## amorphous-phase InGaZnO4, Ga atom (with a share of the trapped electrons; neighbours O at 1.88, 1.90, 2.05 and 2.16 Å; nearest metal Zn at 2.91 Å; 1.86 Å from the defect) at an O vacancy (charge 0; the missing O was bonded to 1 In, 1 Ga and 1 Zn; nearest metals Zn at 1.6 Å, Ga at 1.9 Å, In at 1.9 Å, Ga at 2.6 Å and Ga at 3.0 Å)
r2SCAN results
remark: a learned potential made the glass
sphere-projected s population difference for the same atom (defective minus defect-free): 0.06